Simulation summary

formula; symmetry; case; functional; remark; result
Ta5NbIn2; I4/mmm; -; vdW-DF-cx; doubtful: it includes the strain energy of another functional's geometry; energy of mixing from Ta3In and Nb3In in the P4/mmm structure 4.904 meV/atom
Ti2ZrS3Se3; R3; -; HSE06+D3; -; calculated band gap 0.58 eV
fluorite-type CoSi2; Fm-3m; Ti on the Si site (TiSi), sublattice concentration 1/16; DFT-PBEsol; -; density of states within about 0.4 eV of the Fermi level 0.405 states/eV per atom
LiScIrSb; F-43m; -; DFT (r2SCAN); -; hole mass (harmonic mean over directions) 0.297 m_e
NiSn; P6/mmm; (10-10) surface, 10.6 Å film; DFT (r2SCAN); -; surface energy 1.16 J/m²
(110) MnFePtNi3 surface; P4mm; d_slab = 5.6 Å; HSEsol; -; net magnetic moment 1.75 μB per atom
(11-20) BeCdZnTe3 surface; P3m1; d_slab = 4.3 Å; DFT-PBEsol; -; ionization potential 5.53 eV
Ti3Nb2Al2C3; R-3m; neutral N at an interstitial site (N_i), 40 atoms per supercell, pure elements as reference; r2SCAN+D3(BJ); -; formation energy -0.54 eV
(010) ScWO4 surface; Cmmm; d_slab = 3.5 Å; hybrid DFT (HSE06); -; density of states within about 0.2 eV of the Fermi level 0.312 states/eV per atom
(100) CrRh surface; Cmmm; d_slab = 5.7 Å; vdW-DF-C09; doubtful: it includes the strain energy of another functional's geometry; surface energy 3.40 J/m²
GeI2; P63mc; free-standing 2D crystal, 2-layer-thick film; r2SCAN+rVV10; -; hole mass (harmonic mean over directions) 1.018 m_e
MgIrCoAl; F-43m; Zn substituting for Co, 1 in 8; DFT (r2SCAN); -; "density of states within about 0.4 eV of the Fermi level 0.300 states/eV per atom; spin polarisation near the Fermi level -10.55 %; net spin moment of the cell 1.485 μB; largest spin moment on one atom 1.452 μB"